Simulation summary

Q: What does DFT-PBE give for the AlB2-type yttrium diboride(10-11) surface?
A: The WF is 3.17 eV.

Task: estimate the DFT-r2SCAN result for the TiAlB4(0001) surface in P6/mmm, no. 191.
Answer: WF 4.39 eV

Task: estimate the r2SCAN+rVV10 result for the LaBi2(100) surface in I4/mmm, no. 139.
Answer: WF 3.53 eV

Q: What does DFT-r2SCAN give for the LaTa7W2(001) surface in P4/nmm, no. 129?
A: The WF is 2.73 eV.

Q: What does DFT-r2SCAN give for the KNi12B6(13-41) surface in R-3m, no. 166 (spin polarisation off)?
A: The WF is 4.44 eV.

Q: What does DFT-PBE give for the SrPd2P2(103) surface in I4/mmm, no. 139?
A: The WF is 3.78 eV.

Task: estimate the r2SCAN+rVV10 result for the ThGeSe(001) surface in P21/m, no. 11.
Answer: WF 4.29 eV

Task: estimate the r2SCAN+rVV10 result for the (001) surface of Sc2PoO2 in I4/mmm.
Answer: WF 5.14 eV

Task: estimate the DFT-r2SCAN result for the Au2Ge5Te6Se2(0001) surface in P-3m1, no. 164.
Answer: WF 5.59 eV

Task: estimate the DFT-r2SCAN result for the SrSc4Au4(001) surface in P4/nmm, no. 129.
Answer: WF 2.11 eV

Q: What does DFT-PBE give for the B2 ScPt(211) surface in Pm-3m, no. 221?
A: The WF is 3.43 eV.

Task: estimate the DFT-PBE result for the Cs7Li2Si2O8(010) surface in P-1, no. 2.
Answer: WF 1.43 eV

Q: What does DFT-r2SCAN give for the RaPaN2(0001) surface in R-3m, no. 166?
A: The WF is 2.61 eV.

Task: estimate the DFT-r2SCAN result for the LuUSi(001) surface in P4/nmm, no. 129.
Answer: WF 2.90 eV

Task: estimate the r2SCAN+rVV10 result for the (100) surface of half-Heusler ZrPdPb in F-43m.
Answer: WF 3.74 eV

Task: estimate the DFT-PBE result for the Pa3Sc(111) surface in Pm-3m, no. 221.
Answer: WF 3.49 eV

Task: estimate the DFT-r2SCAN result for the (100) surface of LaPd2Ga in Pnma.
Answer: WF 2.58 eV

Q: What does r2SCAN+rVV10 give for the CaF2-type nickel disilicide(111) surface (spin polarisation off)?
A: The WF is 4.70 eV.
In experiments on NiSi2 (Fm-3m), the work function is 5.03 eV.

Task: estimate the DFT-PBE result for the CaCu2(011) surface in Imma, no. 74.
Answer: WF 2.72 eV

Q: What does r2SCAN+rVV10 give for the (010) surface of PtGeP in Pbca?
A: The WF is 5.03 eV.

Q: What does DFT-r2SCAN give for the hcp lead(20-23) surface in P63/mmc, no. 194?
A: The WF is 3.90 eV.
Experiment gives Pb (Fm-3m) a work function of 4 eV (photoelectric).

Task: estimate the DFT-r2SCAN result for a (211)-oriented surface of khatyrkite (copper dialuminide).
Answer: WF 4.19 eV

Q: What does DFT-r2SCAN give for the BaAu2(10-11) surface in P6/mmm, no. 191?
A: The WF is 2.83 eV.

Task: estimate the DFT-r2SCAN result for the (100) surface of Mo3Sb7 in Im-3m.
Answer: WF 4.73 eV